crystal & space group & theory & net magnetic moment [μB per atom] \\
\hline
TlVCl$_{3}$ & P6$_{3}$/mmc & DFT-r2SCAN & 0.00 \\
KCrO$_{2}$ (potassium chromite) & P6$_{3}$mc & DFT-PBE & 0.00 \\
Mg2ScAlSe5 & P-3m1 & r²SCAN+rVV10 & 0.00 \\
Zr2Nb3N6 & Cm & DFT-r2SCAN & 0.00 \\
rock salt cesium chloride & - & r²SCAN+rVV10 & 0.00 \\
WMoReB6 & P3m1 & DFT-r2SCAN & 0.00 \\
V$_{4}$ReAs$_{4}$ & I4/m & DFT-r2SCAN & 0.00 \\
TaON & Pnma & DFT-HSE06 & 0.00 \\